Calculated properties

Within r²SCAN, a (31-1)-oriented monoclinic ScHfN$_{2}$ surface (No. 12) is found to have a work function of 1.9 eV. Within r2SCAN+rVV10, a (201)-oriented monoclinic Hf$_{2}$Cr$_{2}$C$_{3}$ surface (No. 12) is found to have a work function of 4.1 eV. Within r²SCAN, a (100)-oriented orthorhombic RhRuO$_{4}$ surface (No. 65) is found to have a work function of 5.8 eV. a (301)-oriented tetragonal Ho$_{2}$CdGe$_{2}$ surface (No. 127) was studied in r²SCAN, where its work function equals 3.7 eV. Within r²SCAN, the (20-1) surface of HfZr4O (C2/c) is found to have a work function of 4.2 eV. Within r²SCAN, a (103)-oriented tetragonal ordered Zr$_{0.5}$Ti$_{0.5}$Zn surface (No. 123) is found to have a work function of 4.1 eV. Within r²SCAN, the (100) surface of Zr3ZnGa3 (C2/m) is found to have a work function of 3.8 eV. Within r²SCAN, the (101) surface of ErMnSi (Pnma) is found to have a work function of 3.2 eV. a (130)-oriented orthorhombic La$_{3}$Pt$_{2}$Si$_{3}$ surface (No. 63) was studied in r²SCAN, where its work function equals 3.3 eV. a (001)-oriented orthorhombic Mg$_{3}$Pd$_{2}$Ga$_{9}$ surface (No. 71) was studied in r2SCAN+rVV10, where its work function equals 4.1 eV. Within r²SCAN, a (010)-oriented orthorhombic CaRuO$_{4}$ surface (No. 63) is found to have a work function of 6.4 eV. Within r²SCAN, a (001)-oriented tetragonal Ta$_{2}$Si surface (No. 140) is found to have a work function of 4.5 eV. Within r²SCAN, a (331)-oriented cubic ScZrOs$_{2}$ surface (No. 225) is found to have a work function of 4.0 eV. a (110)-oriented Heusler LuPd$_{2}$In surface was studied in r²SCAN, where its work function equals 3.9 eV. a (001)-oriented tetragonal Sc$_{3}$Si surface (No. 86) was studied in r²SCAN, where its work function equals 3.0 eV. Within r²SCAN, the (201) surface of HfZr2N2 (C2/m) is found to have a work function of 2.8 eV. Within r²SCAN, a (001)-oriented tetragonal MgTaRh$_{2}$ surface (No. 123) is found to have a work function of 3.2 eV. Within r2SCAN+rVV10, the (100) surface of UTaC2 (I41/amd) is found to have a work function of 2.8 eV. Within r²SCAN, a (041)-oriented orthorhombic Mn$_{2}$Pt$_{5}$Zn surface (No. 55) is found to have a work function of 5.0 eV. Within r²SCAN, a (10-17)-oriented rhombohedral Fe$_{4}$Rh$_{3}$ surface (No. 166) is found to have a work function of 4.7 eV. Within r²SCAN, a (121)-oriented orthorhombic HfZnAl surface (No. 74) is found to have a work function of 4.1 eV. a (01-18)-oriented rhombohedral HfNb$_{2}$C$_{2}$ surface (No. 166) was studied in r2SCAN+rVV10, where its work function equals 3.7 eV. The (111) surface of Ti2VPd (Fm-3m) was studied in r²SCAN, where its work function equals 3.6 eV. Within r2SCAN+rVV10, a (331)-oriented cubic TiMoTc$_{2}$ surface (No. 225) is found to have a work function of 4.3 eV. Within r2SCAN+rVV10, a (041)-oriented orthorhombic LaGe surface (No. 63) is found to have a work function of 2.2 eV. a (100)-oriented tetragonal SrPdSn$_{3}$ surface (No. 107) was studied in r²SCAN, where its work function equals 3.9 eV. Within r2SCAN+rVV10, a (0001)-oriented shandite-type Rh$_{3}$Tl$_{2}$S$_{2}$ surface is found to have a work function of 4.8 eV. Within r2SCAN+rVV10, a (10-10)-oriented hexagonal Cu$_{5}$Si surface (No. 189) is found to have a work function of 4.8 eV. Within r²SCAN, a (210)-oriented cubic Cr$_{2}$Ir surface (No. 227) (spin-paired calculation) is found to have a work function of 4.4 eV. Within r²SCAN, a (01-15)-oriented rhombohedral Sc$_{3}$Rh$_{4}$Ga surface (No. 166) is found to have a work function of 3.6 eV. a (221)-oriented cubic GdPd$_{3}$ surface (No. 221) was studied in r²SCAN, where its work function equals 3.9 eV. The (10-10) surface of AlZr3N2 (P63/mmc) was studied in r2SCAN+rVV10, where its work function equals 3.4 eV.